Formula	Symmetry	Case	Functional	Remark	Result
Zr2V2C3	R3m	-	GGA-PBEsol	-	atomic volume 12.0 Å3/atom
V₄ZrS₁₀	P3̄m1	-	LDA	-	magnetic moment per atom 0.19 Bohr magnetons per atom
HfZr2STe5	Cm	+1% biaxial strain in the (001) plane, other dimensions held	r²SCAN+rVV10	-	density of states within about 0.2 eV of the Fermi energy 0.163 states/eV per atom
C3H6MoN2O6	P21/m	-	rVV10	doubtful	hole conductivity effective mass (directional harmonic mean) 6.359 mₑ